| Formula | Method | Result | experimental value |
|---|---|---|---|
| half-Heusler TiNiSb | r2SCAN | largest atomic moment 0.46 μB; magnetisation 0.00 T; size of the spin polarisation at Fermi level 0.00 %; lead of parallel spins over the best other order -9 meV per magnetic atom | - |
| rutile-type ZrO2 | HSE06 | static permittivity 32.2 | ZrO2 (phase not stated): static permittivity = 25 (gate dielectric) |